DFT results

formula; system; theory; remark; segregation energy from the same sort of site in bulk NiSi (negative if bound) at the most stable site [eV]
P_Ni substitutional defect at the (101) twin boundary of MnP-type NiSi; areal solute density 0.99 atoms/nm²; RPBE; "not checked against measurements; a lower structure may exist"; -1.64